DFT results

crystal & symmetry & theory & volume per atom [Å³/atom] \\
\hline
Mg$_3$Ca$_2$Li & No. 194 & r²SCAN & 28.1 \\